Calculated properties

Compound & Space group & Method & Remark & Optical extinction coefficient at a wavelength of 589 nm \\
\hline
Bi₂Sb₂SeTe₅ & P2/m & r2SCAN+D3(BJ) & doubtful & 3.995 \\